Calculated properties

* TaNbTi2Si4 (space group Pmmm), at 2.5 GPa: DFT (PBEsol) unit-cell parameter a 3.528 Å, b 4.451 Å, cell length c 7.483 Å, ρ 6.811 g/cc, average nearest-neighbor distance ⟨d$_{NN}$⟩ 2.553 Å